Computed values

Within DFT (PBEsol), a Sc₄Te₄Se(110) slab [#12] (3.8 Å film) is found to have a surface energy of 0.7 J/m².
Within hybrid DFT (HSE06), a Sn₂Ti(010) slab [#70] (7.3 Å film) is found to have a work function of 4.1 eV.